Q: What does G0W0 from r²SCAN (with r²SCAN's spin-orbit coupling added) give for Hg2AsCl [Pmma]?
A: The calculated spin-orbit-corrected G0W0 minimum direct gap is 1.17 eV and the calculated direct QP gap minus fundamental QP gap (G_0W_0, SOC included) is 0.00 eV.

Task: estimate the r²SCAN+rVV10 result for Ba5BiI5 [C2/m].
Answer: calculated E_gap 0.00 eV